DFT results

formula	method	remark	Ec − EF at the interface [eV]	EF − Ev at the interface [eV]
Er(10-11)/CdSiAs2(110) contact	r2SCAN+rVV10 with HSE06 band edges	this method failed a lab check: a barrier's change between two metals on one substrate; 4f levels left out	0.779	0.675